Calculated properties

According to r²SCAN, IrTa (I4$_1$/amd, No. 141) has a formation energy of -0.6 eV per atom.

According to N12, NiCo (R-3m, No. 166) (remark: doubtful: it includes the strain energy of another functional's geometry) has a formation energy of 0.0 eV per atom.

At the HSE level, Al$_3$PtTi$_2$ (P6$_3$/mmc, No. 194) (remark: doubtful: it includes the strain energy of another functional's geometry) shows a formation energy of -0.8 eV per atom.

According to r²SCAN+rVV10, Sc3Pt2 (P-3m1) (remark: doubtful: it includes the strain energy of another functional's geometry) has a formation energy of -1.2 eV per atom.

At the r²SCAN+D3(BJ) level, Ag$_3$CuCs$_4$O$_4$ (Fmm2, No. 42) shows a formation energy of -0.9 eV per atom.

In the lab, Zn2SiO4 (willemite, R-3) shows a formation enthalpy of -379.8 kcal/mol (298 K). According to SCAN, Zn$_2$SiO$_4$ (I-42m, No. 121) (remark: doubtful: it includes the strain energy of another functional's geometry) has a formation energy of -2.3 eV per atom.

According to r²SCAN, Ni$_6$Ta$_7$ (R-3m, No. 166) has a formation energy of -0.3 eV per atom.

At the r²SCAN level, Sn$_2$Pb$_3$SeTe$_4$ (I4/mmm, No. 139) shows a formation energy of -0.4 eV per atom.

According to MACE-MPA-0 (machine-learned potential), InCu$_2$BaSe$_3$S (Cm, No. 8) has a formation energy of -0.7 eV per atom.

According to DFT-LDA, tetragonal MgTl₂SiTe₄ (I4̄2m, #121) (remark: doubtful: it includes the strain energy of another functional's geometry) has a formation energy of -0.3 eV per atom.

At the MACE-MPA-0 (machine-learned potential) level, FeGa (R-3m) shows a formation energy of -0.2 eV per atom.

At the r²SCAN level, TlHgCl (P4/nmm, No. 129) shows a formation energy of -0.8 eV per atom.

At the r²SCAN level, InLi$_2$SbSe$_4$ (I-4m2, No. 119) (remark: doubtful: it includes the strain energy of another functional's geometry) shows a formation energy of -0.8 eV per atom.

At the GGA-PBEsol level, Ga$_5$InPt$_{10}$ (P2/m, No. 10) shows a formation energy of -0.5 eV per atom.

At the MACE-MPA-0 (machine-learned potential) level, CdZn2S2Te (Imm2) shows a formation energy of -0.6 eV per atom.

According to GGA-PBEsol, Ti$_3$Hf$_3$Ge$_2$Si (P-62m, No. 189) has a formation energy of -0.8 eV per atom.